Calculated properties

crystal, space group, system, functional, remark, result
SiCl₂ adsorbed on the Si-terminated (112) surface of tetragonal MoSi₂, -, -, rev-vdW-DF2, this method missed its lab check on binding energies, "harmonic-oscillator adsorption free energy at 10 Pa, 200 °C -0.81 eV; harmonic-oscillator adsorption free energy at 10 Pa, 300 °C -0.55 eV; harmonic-oscillator adsorption free energy at 10 Pa, 400 °C -0.29 eV"
reaction Ru(C6H6)(tmm)(g) + 17/6 chd(g) → Ru(s) + 23/6 C6H6(g) + 2 C2H4(g) + 11/6 H2(g), -, "chd: 1,3-cyclohexadiene, tmm: trimethylenemethane", ωB97M-V with measured sublimation enthalpies, this method missed its lab check, ΔH_rxn(298 K) -2.31 eV
wurtzite Al0.67Sc0.33N with Mg on 8.33% of the cation sites and Hf on 8.33% of the cation sites, -, "stress-free, one quasi-random Al24Sc16Hf4Mg4N48 cell, uniform polarization reversal through the layered hexagonal structure", r²SCAN+rVV10, -, transition-state cell volume normalized per cation site 23.13 Å³; saddle-point c/a ratio 1.289; calculated E_gap (at the transition state) 1.8 eV
AlCl2 adsorbed on Al/Co-terminated CoAl(110), -, -, r²SCAN+rVV10//rev-vdW-DF2, the same calculation in rev-vdW-DF2 missed its lab check; the slab's lower magnetic state isn't used, "E_f [reference phases: Al(s), HCl(g), H₂(g)] -4.11 eV"
TiO₂ in the rutile structure with Ga on 2 of the Ti sites and 1 O site left vacant in 8 formula units, -, "lowest-energy configuration found, (110) film under -2% biaxial strain, space group Cm, ideal rutile axes with a ≤ b", DFT-LDA, "not checked against measurements; for one orientation of the dopants; the cell is polar, so this may be a frozen ferroelectric's response; undoped rutile TiO2 comes out much too soft; includes local shifts around the defects", ionic polarization P_ion (nominal charges) 15.1 μC cm⁻²
ferroelectric orthorhombic HfO₂, -, "interstitial H atom, charge 0, spin 1/2, about C1 symmetry, nucleus: Hf with 7 O at 2.03 to 2.27 Å, 4.66 Å from the atom with the most spin", r²SCAN on HSE06 geometries, "hardly checked against measurements for such a metal; this charge is never the stable one; the electron may be partly the host's own; the orbital term is left out, and may be large; the isotropic part lacks core polarization", isotropic hyperfine coupling constant of ¹⁷⁷Hf 19.6 MHz; ¹⁷⁷Hf dipolar HFC A_dip (A∥ = A_iso + 2A_dip) 0.59 MHz
ordered GeSe₀.₇₅S₀.₂₅, P1̄, "As replacing Se, alloy with ordered site occupancy, 2i crystallographic site with 3 adjacent germanium atoms, 2.57 Å away on average", HSE, may be too deep; not checked against measurements, acceptor ionization energy (-/0) 0.16 eV; trap depth Ec − Et (-/0) 1.30 eV
"initially bare Au(100), after adsorbing 8.9 Br per nm²", -, "removal of one surface atom as AuBr3(g), 1.34 nm² cell", RPBE//r²SCAN+rVV10, "not checked against measurements; a rebuilt layer, which a real surface needn't reach; an upper bound", "minimum removal energy over the sites sampled, any ligands coming from the surface 0.41 eV"
B-site germanium with a neighboring hydrogen adatom in a substrate-free single layer of h-BN, -, -, rev-vdW-DF2, "depends on the cell's size; a lower bound, as the guest's own compounds aren't counted; not checked against measurements", "formation energy when neutral (B-rich, with Ge from diamond-structure Ge and H from H2 gas) 3.55 eV; formation energy when neutral (N-rich, with Ge from diamond-structure Ge and H from H2 gas) 1.00 eV"
α-quartz SiO2(10-10) with 7.6 vicinal silanols per nm², -, "etch step (*O)3Si(OH) + HF(g) + NH3(g) → (*O)2SiF(OH) + *OH + NH3(g) (HF breaking the Si-O back bond, with NH3 as the proton's relay), 1.31 nm² surface cell", HSE06-D3(BJ)//r²SCAN+rVV10 with a ωB97M-V cluster correction, r2SCAN+rVV10 missed its lab check on barriers; a better way to the gas may need less, "max(E_later − E_earlier) over all pairs of states on the reaction pathway, desorption included 1.68 eV"
[Ga(HP₂O₇)(OH)(H₂O)₃]⁻ anion in water, -, "octahedral, singlet, ligand bound by 2 phosphoryl O, protonated at phosphoryl O; ligand, in any protonation state: pyrophosphate", B3LYP-D4/C-PCM with 12 explicit outer waters, -, "⟨r(Ga–O_phosphoryl)⟩ 1.983 Å; average gallium–hydroxide bond distance 1.950 Å; d_avg(Ga–OH₂) 2.034 Å; hydrogen-bond number NHB (donor: solute, acceptor: outer waters) 5; no. of H-bonds accepted from outer H₂O 8"
exit-channel complex of the gas-phase Pt(CH₂CHCH₂)₂ + SiH₂Cl₂ → Pt(CH₂CHCH₂)Cl + SiH₂ClCH₂CHCH₂ ligand exchange, -, spin singlet, PW6B95-D3(BJ)//ωB97X-D3(BJ), not checked against measurements, enthalpy relative to the separated reactants at 298 K -36.4 kJ mol⁻¹
acetylacetone (enol) adsorbed on a free monolayer of MoS2, -, "non-dissociative adsorption, θ = 0.72 nm⁻²", rev-vdW-DF2//r²SCAN+rVV10, not checked against measurements, "electronic adsorption energy ΔE_ads, exothermic negative -0.51 eV"
clean TiN(100) surface, -, "TiCl4 adsorbed on a full inhibitor layer of aniline (bound by aniline → C6H6N* + ½ H2; 4.5 per nm²), less one molecule per cell,, 1.78 nm² supercell", r²SCAN+rVV10, -, "shortest Cl–Ti distance between the molecule and the surface (Cl in the molecule, Ti in the surface) 2.39 Å; shortest Ti–N distance between the molecule and the surface (Ti in the molecule, N in the surface) 2.11 Å; height of the precursor Ti atom above the topmost heavy atom of the undisturbed layer -3.4 Å; Q_Bader(adsorbate) -0.61 e"
gaseous TiCl4(AsH3), -, name: (arsine)tetrachlorotitanium, ωB97M-V without VV10//ωB97X-D3(BJ), -, electric dipole moment 3.86 D
amorphous Al2O3 with 7.2 OH per nm², -, "O atom (bonded to C, and to Al of the surface; accepting an H bond from O) of intact adsorbed acetylacetone (enol), coverage 0.90 per nm²", PBEsol ΔSCF on r²SCAN+rVV10 geometries, "not checked against measurements; one small patch, and a learned potential made the glass; the surface is metastable, as it has a lower form", O 1s binding energy shift relative to O bonded to C in gas-phase acetylacetone 0.64 eV
CH₃CH₂OH* dissociation to CH₂CH₂OH* + H* at the (111) surface of copper, -, -, harmonic transition-state theory on RPBE//rev-vdW-DF2, "the reactant is unbound in this method, so this means little", log10 of the forward rate coefficient in s⁻¹ at 200 °C -5.3; log10 of the forward rate coefficient in s⁻¹ at 300 °C -2.3; log10 of the forward rate coefficient in s⁻¹ at 400 °C -0.2
one Cr atom on free-standing monolayer 1H-MoS2 with one S vacancy in the upper face, -, where it lands from above, r²SCAN+rVV10, this method missed its lab check, height relative to the layer mid-plane (negative below) 2.08 Å
amorphous InGaZnO4 of low density (4.75 g/cm³), -, "In atom (bonded to 5 O; 3.21 Å from the defect) at interstitial H (charge -1; as H on metal; nearest metals Ga at 1.6 Å, In at 2.3 Å, Zn at 2.7 Å, Ga at 3.0 Å and Ga at 3.0 Å)", r²SCAN, "such values missed their lab check, which had only other elements; a learned potential made the glass; usually not the lowest form at this charge; includes a lasting rearrangement of the glass", C_Q(¹¹⁵In) -139 MHz; quadrupole asymmetry parameter η 0.67
MoCl₅ adsorbate on a clean RuO₂(110) substrate, -, "non-dissociative adsorption, θ = 0.85 nm⁻²", vdW-DF2, "the same calculation in r2SCAN+rVV10 missed its lab check; at best metastable, as a reacted form is lower in r2SCAN+rVV10", "electronic adsorption energy ΔE_ads, exothermic negative -1.76 eV"
reaction ScCl₂I⁺(g) → ScClI(g) + Cl⁺(g), -, -, ωB97M-V//ωB97X-D3(BJ), not checked against measurements, dissociation energy (T = 0 K) 8.32 eV
product complex of the gas-phase protolysis Rh(acac)(cod) + HCl → Rh(cod)Cl + Hacac, -, "singlet; Hacac: acetylacetone (enol), acac: acetylacetonate, cod: 1,5-cyclooctadiene", r²SCAN-D4//ωB97X-D3(BJ), not checked against measurements, enthalpy relative to the separated reactants at 298 K -45.8 kJ mol⁻¹
bare Mo(110), -, "surface Mo atom (bonded to H and 10 Mo, and to C of the adsorbate; level with the adsorbate-free surface's top heavy atom) beside the adsorbed product of the step ZnEt* → Zn* + Et* (earlier: ZnEt2 dissociates at its bond to Et), coverage 0.89 per nm²", r²SCAN ΔSCF on r²SCAN+rVV10 geometries, "its lab check passed, but had no case like this; the product may have lower forms", "Fermi-referenced Mo 3d5/2 XPS binding energy calibrated to a single measured peak 227.76 eV; XPS chemical shift of Mo 3d5/2 from the substrate component -0.14 eV; initial-state contribution to the Mo 3d5/2 core-level shift relative to the substrate peak 0.01 eV; Mo 3d5/2 XPS shift due to final-state effects, measured from the substrate's own peak -0.15 eV"
two-atom system of uncharged Ba and Hg in free space, -, "lowest potential curve found, separated-atom asymptote set to zero", scalar-relativistic r²SCAN, not checked against measurements, E_int at R = 0.9 Å 582.5 eV; E_int at R = 1 Å 367.3 eV; E_int at R = 1.1 Å 234.7 eV; E_int at R = 1.2 Å 152.8 eV; E_int at R = 1.3 Å 101.3 eV; E_int at R = 1.4 Å 68.26 eV
gaseous Pt(MeCp)Me⁻, -, "doublet, rearranged, anion of: methyl(methylcyclopentadienyl)platinum", ωB97X-D3(BJ), -, minimum interatomic separation between Pt and C 2.068 Å
gaseous GaH2(NHtBu), -, name: (tert-butylamido)dihydridogallium, r²SCAN-D4//ωB97X-D3(BJ), not checked against measurements; the ion is at best metastable, EA (adiabatic) 0.08 eV; vertical electron detachment energy of the anion 0.81 eV
breakdown of CH₂NH₂ already adsorbed on Al-terminated θ-CuAl₂(001) into co-products CH₂* and NH₂*, -, -, r²SCAN+rVV10//rev-vdW-DF2, not checked against measurements, "reaction energy relative to isolated adsorbed species, without coadsorbate interactions -1.73 eV"
substitutional Re on the W site in freestanding 2H-WSe₂ monolayer, -, -, rev-vdW-DF2, "a lower bound, as the guest's own compounds aren't counted; not checked against measurements", "neutral defect formation energy under W-rich conditions, with μ_Re referenced to hcp Re 1.57 eV; neutral defect formation energy under Se-rich conditions, with μ_Re referenced to hcp Re 0.09 eV"
dissociation of gaseous RhH into Rh and H atoms, -, -, PBE0-D3(BJ)//ωB97X-D3(BJ), not checked against measurements; a ground state's spin is unsure; an atom's spin-orbit lowering may be too small, bond dissociation energy at 0 K 2.80 eV
amorphous In-Ga-Zn-O (In:Ga:Zn = 3:2:1), -, "In atom (bonded to 5 O at 2.10 to 2.19 Å), pristine, quenched model 2", HSE06 on r²SCAN geometries, "such values missed their lab check, which had only other elements; a learned potential made the glass", C_Q(¹¹⁵In) -190 MHz
amorphous In-Ga-Zn-O (In:Ga:Zn = 2:2:1), -, "O atom (bonded to 1 In and 2 Ga at 1.82 to 2.14 Å), pristine, quenched model 5", r²SCAN with semicore states, "such values missed their lab check; a learned potential made the glass; the sign means little, as η is near 1", C_Q(¹⁷O) -4.72 MHz
Br in place of one Ta atom 3.7 Å below the N-terminated ε-TaN(10-11) surface, -, Br relaxes off the site, rev-vdW-DF2, "this method missed its lab check on pure metals; metastable, as a structure with a displaced host atom lies over 1 eV lower", Br_Ta defect formation energy with chemical potentials fixed by gas-phase HBr minus ½ H₂ for Br and the elemental solid for Ta 9.05 eV